Computed values

HISS run on interstitial H in amorphous Ga-Zn oxide (Ga:Zn = 1:2), 156-atom sample no. 5, Fermi level at the conduction band minimum, against ½H2 (remark: a learned potential made the glass; not checked against measurements) finished: lowest defect formation energy over all sites, charge state +1 = -0.21 eV, formation energy of the charge -1 defect at its most stable site, with only hydrides counted in the -1 state = -0.63 eV
r²SCAN+rVV10 run on low-density amorphous SiO₂, one CO molecule, solute at rest in its lowest-energy site in one amorphous cell, centred 3.02 Å from the nearest atom of the solute-free host, minimum solute–host separation r(C–O) = 3.00 Å (remark: the glass is a bond-switching model) finished: q_Bader(molecule) = 0.00 e, length of the intramolecular bond (r_intra) = 1.137 angstrom, maximum displacement magnitude among the glass matrix atoms = 0.02 angstrom, distortion energy of the glass matrix = 0.00 eV
r²SCAN-D4//ωB97X-D3(BJ) run on gas-phase silylation reaction AlH(CH₃)₂ + Si₂H₆ → AlH(SiH₃)(CH₃) + SiH₃CH₃ (remark: not checked against measurements) finished: ΔHr(T = 298 K) = 3.2 kJ/mol
r²SCAN+rVV10 run on a-Si₃N₄ with 4.3 NH₂/nm² and 4.3 NH/nm², surface Si atom (bonded to 3 N, and to F of the adsorbate; 2.4 Å below the adsorbate-free surface's top heavy atom) beside reacted NF3 (split into N2 (with N from the slab, with no bond to the surface), 2 × F (on Si) and HF (with H from the slab, with no bond to the surface)), 0.86 nm⁻² coverage (remark: one small patch, and a learned potential made the glass; the surface is metastable, as it has a lower form; other products may be lower) finished: min. Si-N bond distance = 1.68 angstrom, length of the longest silicon–nitrogen bond = 1.70 angstrom, Si(surface)-F(adsorbate) bond distance = 1.61 angstrom
LC-ωPBE-D3(BJ)/SMD//B3LYP-D4 run on the aqueous cleavage of the Ge-O bond of GeCl3-OGeH3 (a cluster model of GeO2) by acid hydrolysis with H3O⁺, 3 further explicit waters, etchant at 1 mol/L, associative path (remark: this method missed its lab check) finished: G(product complex) − G(separated reactants) at 25 °C = 41.5 kJ/mol
optB88-vdW//rev-vdW-DF2 run on CH₃NH* → CH₃N* + H* on Al/Co-terminated CoAl(110) (remark: the same calculation in rev-vdW-DF2 missed its lab check) finished: forward activation barrier from the adsorbed reactant = 0.48 eV
rev-vdW-DF2 run on (2×1)-reconstructed Ge(100) surface with each dimer capped by one SH and one H and all SH on the same side of the row, band of the Ge-H stretch of GeH bonded to three Ge (4 modes per cell), lateral cell size 1.3 nm² finished: intensity-weighted mean harmonic frequency = 1977 cm-1
DFT-HSE06 run on O₂ as a molecular interstitial in an amorphous oxide with cation composition In:Zn = 2:1, at the edge of a void, where it stays an S = 1 O₂ molecule at net charge 0, neither O attached to a metal atom (remark: a learned potential made the glass; not checked against measurements, and a related check on crystals missed; one site in one model) finished: (2-/0) transition level below the conduction band = 0.50 eV, (-/0) acceptor level below the conduction band = 0.80 eV, (2-/-) double acceptor level below the conduction band = 0.20 eV
HISS + transition-state theory with a kT/h prefactor run on near-interface Si dangling bond with three Si neighbours in HfO₂/SiO₂/Si(001), 0.6 Å into the Si from interface 4, the lower (001) face of Si against SiO2, total charge 0, reaction: Si• + HF → Si-F + H (remark: one path at one site in one model; the released atom ends up bonded, not free; the reactants have a lower arrangement; not checked against measurements) finished: log10(kf/s⁻¹) with zero-point energy correction at 125 °C = -4.7, log10(kf/s⁻¹) with zero-point energy correction at 400 °C = 2.7
r²SCAN+rVV10 run on wurtzite AlN containing 16.7 at.% gadolinium relative to total cations, (0001)-oriented film at +3% biaxial strain, single Al₄₀Gd₈N₄₈ special quasirandom structure, lowest unconstrained polarization-switching path found for 48 formula units (remark: not checked against measurements) finished: switching barrier Eb = 53.7 meV per formula unit
B2GP-PLYP-D3(BJ)//ωB97X-D3(BJ) run on gaseous GeH(OH), name: hydrido(hydroxo)germanium (remark: not checked against measurements) finished: IP_vert = 9.27 eV, adiabatic ionization energy (AIE) = 8.97 eV, E(neutral) − E(anion) with both at the neutral equilibrium geometry = 0.34 eV, AEA = 0.51 eV, VDE (anion) = 0.58 eV
DD-RSH-CAM run on zinc-blende AlP, germanium substituting for aluminum (remark: a lower state may be missing; a further charge may be stable; this method missed its lab check) finished: highest thermodynamically stable charge state = 1 e, lowest stable defect charge state = 0.00 e
r²SCAN-D4//ωB97X-D3(BJ) run on gas-phase ion-pair formation e⁻ + OEt → HCHO⁺ + CH3⁻ + e⁻, parent molecule: ethoxyl radical (remark: not checked against measurements; a structure keeps a stray imaginary mode) finished: reaction threshold energy from thermochemistry at 0 K = 11.34 eV
DFT-r2SCAN run on a-In–Ga–Zn–O with cation ratio In:Ga:Zn = 5:1:6, Zn atom (bonded to 4 O; 3.69 Å from the defect) at an O vacancy holding one H (charge +1; as H on metal; the missing O was bonded to 2 In and 2 Zn; nearest metals Zn at 2.2 Å, In at 2.2 Å, Zn at 2.6 Å, Zn at 2.6 Å and In at 2.7 Å) (remark: such values missed their lab check; a learned potential made the glass) finished: QCC C_Q for Zn-67 = 14.8 MHz, quadrupole asymmetry parameter η = 0.42
transition-state theory on rev-vdW-DF2//r²SCAN+rVV10 run on bare Ru(0001) surface, tetrakis(dimethylamido)zirconium adsorbed, A = 1.01 nm², P = 10 Pa (remark: this method missed its lab check on desorption; crowded by its periodic images) finished: log10 θeq of the intact molecule at 250 °C, neglecting reactions = 0.0
DFT-PBEsol run on anatase TiO₂ co-doped with 1 Sb on Ti and 1 N on O sites per 8 formula units, lowest-energy config. found, stress = 0, SG Cm (remark: not checked against measurements) finished: lowest zone-center optical phonon frequency of the 24-atom cell without LO-TO splitting = 62 cm-1, maximum optical phonon frequency at Γ (24-atom cell, LO–TO splitting neglected) = 895 cm-1
LAK on r²SCAN geometries run on amorphous Ga2O3, O atom (bonded to 3 Ga; 3.82 Å from the defect) at an O vacancy (charge +2; the missing O was bonded to 3 Ga; nearest metals Ga at 2.2 Å, Ga at 2.4 Å, Ga at 2.7 Å, Ga at 3.4 Å and Ga at 3.5 Å) (remark: such values missed their lab check; a learned potential made the glass) finished: ¹⁷O NMR quadrupolar coupling parameter C_Q = 4.84 MHz
r²SCAN on HSE06 geometries run on wurtzite GaN (P63mc), Fe on Ga's site next to interstitial H, charge +1, spin 5/2, about C3v symmetry, nucleus: Fe with 4 N at 1.91 to 2.21 Å, 1 H at 2.04 Å and 3 Ga at 2.65 Å, part of the defect and with the most spin finished: N↑ − N↓ in the atom's Voronoi cell = 3.835 electrons
LAK on r²SCAN geometries run on a-InGaZnO₄, Zn atom (bonded to 4 O; to 5 O without the defect; 2.77 Å from the defect) at an O vacancy holding two H (charge +2; as one H on metal and a hydroxyl; the missing O was bonded to 3 In and 1 Ga; nearest metals In at 2.1 Å, In at 2.2 Å, Ga at 2.3 Å, In at 2.4 Å and Ga at 3.4 Å) (remark: such values missed their lab check; a learned potential made the glass) finished: QCC C_Q for Zn-67 = -18.1 MHz
DFT-HSE06 run on hexagonal ScAuSi (P6̄m2), after r2SCAN structural relaxation finished: (ρ₀λ)_a, constant mean free path = 124 ×10⁻¹⁶ Ω m², (ρ₀λ)_c, constant mean free path = 137 ×10⁻¹⁶ Ω m², product of bulk resistivity and electron mean free path ρ0λ (constant λ, conductivity averaged over directions) = 128 ×10⁻¹⁶ Ω m²
B3LYP-D4/C-PCM run on second reaction intermediate of Si–N bond cleavage by H2O, assisted by HF, in the Si(NH₂)₃-NHSiH₃ cluster model of silicon nitride in water, 3 further explicit waters, etchant at 1 mol/L, associative path; at this point: adduct finished: Si–N_LG distance (LG: leaving group) = 1.748 angstrom, new Si–O bond length = 1.769 angstrom, ∠(new ligand–central atom–leaving group) = 93 deg
rev-vdW-DF2 run on CH₂CC/PtSi(011), Si-terminated, axes b < a < c finished: net charge of the adsorbed species by Bader analysis = -1.29 e, work-function difference between the surface with and without the adsorbate, one adsorbate per 1.58 nm² = -0.12 eV, highest harmonic vibrational frequency of the adsorbate = 2998 cm-1
rev-vdW-DF2//r²SCAN+rVV10 run on bare cubic TaN(100), distorted, reaction Mo(CO)6 → Mo(CO)5* + CO*, 1.54 nm² cell (remark: r2SCAN+rVV10 missed its lab check on barriers; a structure isn't fully relaxed; its electronic state is in doubt; the ideal slab's distortion is peculiar to this cell; the saddle may be that of another motion) finished: surface reaction barrier starting from the adsorbed state = 0.58 eV, transition-state level, with the zero of energy at the separated reactants = -2.31 eV
rev-vdW-DF2 run on hydroxylated m-HfO₂(1̄11) (2.3 terminal OH and 2.3 μ-OH per nm²), band of the antisymmetric Hf-O stretch of O bonded to three Hf (mixed with the skeletal bend at Hf bonded to Cl and six O; one mode per cell) at the reacting site before the step O-HfCl3* + H2O → O-HfCl2(OH)* + HCl (earlier: HfCl4 binds at O-H and loses Cl as HCl), lateral cell size 1.3 nm² (remark: such values missed their lab check in r2SCAN+rVV10) finished: harmonic normal-mode frequency = 647 cm-1